[DFT-PBEsol] Al3InGa4Sb8 [P1]: energy of formation = -0.1 eV per atom
[DFT (r2SCAN)] Ti4AlSi4Ge3 [C2]: energy of formation = -0.4 eV per atom
[r2SCAN+rVV10] rhombohedral GeCr2SiTe6 [R3, No. 146], nanosheet, 1 layer thick (remark: doubtful: it includes the strain energy of another functional's geometry): energy of formation = -0.2 eV per atom
[DFT-PBEsol] FeB-type YNi: energy of formation = -0.4 eV per atom
[DFT-PBEsol] rhombohedral Ni2AuAlSb2 [R3m, No. 160]: energy of formation = -0.3 eV per atom
[SevenNet-l3i5 (machine-learned potential)] monoclinic MgCd2O3 [Cm, No. 8]: energy of formation = -1.5 eV per atom
[DFT (LDA)] β-gallium(II) selenide, nanosheet, 1 layer thick: energy of formation = -0.5 eV per atom
[DFT (r2SCAN)] PtNiSi2 [Pmc21]: energy of formation = -0.6 eV per atom